Computed values

DFT (r2SCAN) run on Ra2CeOsO6 (space group Fm-3m), (100) surface, on: cation finished: adsorption energy for OH bound to a cationic metal or metalloid centre = -0.82 eV